CaVB4 (P6/mmm), (11-20) slab, 6.1 Å thin film by DFT (r2SCAN) => electronic density of states near the Fermi level (within about 0.2 eV) 0.366 states/eV per atom
VMnAl2 (F-43m), (110) slab, 16.6 Å thin film by r2SCAN+rVV10 (remark: doubtful) => total magnetic moment per atom 0.14 μ_B/atom
Ga6In2As7Sb (Cm) by DFT (r2SCAN) => formation energy -0.38 eV atom⁻¹
AlGaGeO5 (Cmc2_1) by DFT (r2SCAN) => energy relative to the composition-weighted average of Ga2GeO5 and Al2GeO5 in their Cmcm forms 5.74 meV/atom
Ca4PdIn (C2/c), (001) slab, 11.2 Å thin film by DFT (PBEsol) => electron work function 2.90 eV
Sc5Te3 (P6_3/mcm), Zr_Sc (5-fold site), sublattice concentration 1/20 by DFT (r2SCAN) => electronic density of states near the Fermi level (within about 0.4 eV) 0.829 states/eV per atom
ZrTaSe4 (P-3m1), S_Se (next to 3 Ta), sublattice concentration 1/16 by optB88-vdW => electronic density of states near the Fermi level (within about 0.4 eV) 0.390 states/eV per atom
K2HgTe2 (C2/m), (001) surface, 8.4 Å film by HISS => ionisation energy 4.76 eV
Zn2Cu3NiSe8 (Imm2) by DFT (PBEsol) => electronic density of states near the Fermi level (within about 0.4 eV) 0.723 states/eV per atom, energy relative to the composition-weighted average of Zn5NiSe8 and Cu5NiSe8 in their F-43m forms 7.542 meV/atom
AuCu2Zn (I-4m2), (100) slab, 7.5 Å thin film by hybrid DFT (HSE06) (remark: doubtful: it includes the strain energy of another functional's geometry) => surface energy per unit area 1.22 J/m2
Co2PdCu3Sn2 (Fmmm) by PET-OMat-S (machine-learned potential) => G_VRH 34.59 GPa, Young's modulus E in the Hill approximation 95.04 GPa, highest zone-center phonon frequency of the computed cell 222.4 cm⁻¹, energy relative to the composition-weighted average of Co3Cu3Sn2 and Pd3Cu3Sn2 in their Pmmm forms 16.60 meV/atom, Poisson's ratio (Voigt–Reuss–Hill average) 0.374, longitudinal acoustic velocity (polycrystalline average) 4.255 km/s
Sc2Pd12BiSb (I4/mmm) by SOGGA => formation energy -0.61 eV atom⁻¹
half-Heusler MgPtSn by MS2 => electronic density of states near the Fermi level (within about 0.4 eV) 0.422 states/eV per atom
BaAgSb, film, in (100) orientation,, approximately 7 Å thick, indexed in the unit cell of the ordered structure by DFT (PBEsol) => electron work function 3.30 eV
PbCdSnTe3 (Imm2), (010) surface, 9.4 Å film by DFT (PBEsol) => surface energy per unit area 0.26 J/m2
CrRh2 (P6_3/mmc), (10-10) slab, 6.9 Å thin film by GAM (remark: doubtful: it includes the strain energy of another functional's geometry) => surface energy per unit area 2.19 J/m2
MgSc4Ag5 (P4/mmm), (101) slab, 9.8 Å thin film by r2SCAN+D3(BJ)-ATM => electronic density of states near the Fermi level (within about 0.2 eV) 0.822 states/eV per atom
CsY2Br7 (Cmmm) by DFT (PBEsol) => K_0 28 GPa
Sn3GeSe4 (P2/c), (010) slab, 16.6 Å thin film by DFT (r2SCAN) (remark: doubtful: it includes the strain energy of another functional's geometry) => surface energy per unit area 0.15 J/m2
K3CaHP2O8 (C2/m), Si_P, sublattice concentration 1/8 by RS-DDH => theoretical largest gap near E_F 6.014 eV, total magnetization of the cell 1 μ_B, max. atomic spin moment m_s 0.367 μ_B
orthorhombic silver indium selenide, (100) slab, 7.3 Å thin film by rMS-RPBEl => ionisation energy 5.60 eV
MgAgCl3 (R-3) by DFT (r2SCAN) => cell parameter a 6.522 Å, c-axis length 18.18 Å
BaTiPt (P4/nmm) by PET-MAD-S 1.6 (machine-learned potential) => formation energy -0.71 eV atom⁻¹
Ta2NbMo2S10 (Cm), 2D sheet, 1 layer thick by rVV10 => electron work function 6.01 eV